First-principles data

With PBEsol, we obtain for cubic CoPb2TeO6 (remark: not the ground state) a net magnetic moment μ of 0.30 μB per atom.

With PBEsol+U, we obtain for huntite-type LaFe3B4O12 (biaxially strained by -0.75% in the (0001) plane) (remark: not the ground state) a net magnetic moment μ of 0.75 μB per atom.